{"compound": "Pd at the coincidence interface of Cu(111) with C-terminated 3C-SiC(-1-1-1)", "system": "one solute atom per 0.72 nm², matched at 13:9 surface cells, rotated by 13.9°, SiC strained by -1.4% and -1.4%", "method": "DFT (PBEsol)", "remark": "the same calculation in r2SCAN missed its lab check; an idealized interface, with no sites tried inside the SiC; includes a transfer of charge that parted faces wouldn't have", "Rice-Wang change in work of separation per solute atom, solute on the SiC fracture surface (negative if embrittling) [eV]": 0.49}
{"compound": "WO3", "space_group": "P21/c", "system": "interstitial Pt", "method": "r²SCAN with HSE06 band edges", "remark": "a lower state may be missing; a further charge may be stable", "lowest stable net charge [e]": 2}